bilayer of boron phosphide on MoSSe (S-Mo-Se from the bottom) midway between AbA Ba and AbA Cb stacking, site order bottom to top, uppercase = anion, coherently strained layers
functional: optB86b-vdW
remark: not checked against measurements; sensitive to the choice of valence shells
energy relative to AbA Ba stacking: -3.76 meV per unit cell
vertical distance between the nearest atomic planes of adjacent layers: 3.507 angstrom